First-principles data

When a vacancy of Ga next to a vacancy of Sb in zinc-blende GaSb (space group F-43m) (charge 0, atom: Sb with 3 Ga at 2.63 to 2.65 Å, 2.3 Å from the defect) is calculated with PBEsol ΔSCF on r²SCAN geometries (remark: such values missed their lab check, which had only other elements; one k-point can split like atoms by about 0.3 eV), the ΔEB(Sb 3d) relative to the perfect crystal is -0.53 eV.